dhcp FeH, (11$\bar{2}$0) slab, 6.5 Å film; DFT-PBEsol; surface energy 2.39 J/m²
ScHfCoZn [P4mm], (110) slab, 9.0 Å film; r²SCAN+rVV10 (remark: doubtful: it includes the strain energy of another functional's geometry); surface energy 1.98 J/m²
Ag$_{3}$PSe$_{4}$ [Pmn2$_{1}$], (100) slab, 15.7 Å film; DFT-PBEsol; surface energy 0.29 J/m²
CsZnAs [C2/m], (010) slab, 4.2 Å film; LDA+U (remark: doubtful: it includes the strain energy of another functional's geometry); surface energy 0.56 J/m²
K$_{2}$NaTiOF$_{5}$ [I4mm], (100) slab, 11.7 Å film; DFT-PBEsol; surface energy 0.38 J/m²
Mg2CdHgSe4 [Cm], (010) surface, 4.3 Å film; DFT-r2SCAN; surface energy 0.34 J/m²
TaRu$_{2}$ [I4$_{1}$/amd], (001) slab, 6.0 Å film; DFT-r2SCAN; surface energy 2.92 J/m²
LaHfGe3 [P63/mmc], (11-20) surface, 9.6 Å film; DFT-HSE06 (remark: doubtful: it includes the strain energy of another functional's geometry); surface energy 1.35 J/m²
AlSb [P4$_{2}$/mnm], (101) slab, 11.3 Å film; MACE-MPA-0 (machine-learned potential); surface energy 0.47 J/m²
CrTaC2 [P4/mmm], (110) surface, 8.6 Å film; MACE-MPA-0 (machine-learned potential); surface energy 1.58 J/m²
Sr$_{2}$AgZn [P4/mmm], (110) slab, 5.4 Å film; r²SCAN+SOC; surface energy 0.54 J/m²
Fe3Si [P63/mmc], (0001) surface, 6.1 Å film; vdW-DF-C09 (remark: doubtful: it includes the strain energy of another functional's geometry); surface energy 2.55 J/m²